Simulation summary

We ran transition-state theory on RPBE//r2SCAN+rVV10 on the reaction Si2H6(g) → SiH3* + SiH3* (dissociative adsorption; the two halves go to the two atoms of one dimer) at whichever two nearby dimer atoms give the lowest path (bare Si and bare Si) on clean Si(001)-2×1 (2.36 nm² cell) (remark: r2SCAN+rVV10 missed its lab check on barriers; a lower path may exist) and found that its lg(r/s⁻¹) per free surface site, gas → TS, 1 Torr, 400 °C is -3.3, its lg(r/s⁻¹) per free surface site, gas → TS, 1 Torr, 600 °C is -2.0, its lg(r/s⁻¹) per free surface site, gas → TS, 1 Torr, 800 °C is -1.2 and its lg(r/s⁻¹) per free surface site, gas → TS, 1 Torr, 1000 °C is -0.6.